First-principles data

compound & space group & method & volume [Å³/atom] \\
\hline
ZrSi3CGe3 & Pmm2, no. 25 & GGA-PBEsol & 19.4 \\
La3YO6 & R-3, no. 148 & GGA-PBE & 17.7 \\
Ge2SbScO5 & P3m1 & rev-vdW-DF2 & 14.8 \\
TaNbP2 & Imm2 & MACE-MPA-0+D3(BJ) (machine-learned potential) & 15.0 \\